r²SCAN ΔSCF gives an In atom (with a share of the trapped electrons; neighbours O at 2.09, 2.15, 2.21 and 2.34 Å; nearest metal Zn at 2.93 Å; 2.01 Å from the defect) at an O vacancy (charge 0; the missing O was bonded to 4 In; nearest metals In at 2.0 Å, In at 2.0 Å, In at 2.5 Å, In at 2.6 Å and In at 3.3 Å) in amorphous In-Zn oxide (In:Zn = 2:1) (remark: not checked against measurements; a learned potential made the glass; it may ionize in a larger cell; includes a lasting rearrangement of the glass) an In 3d XPS binding energy shift vs. the mean over In atoms in the defect-free film of -0.70 eV.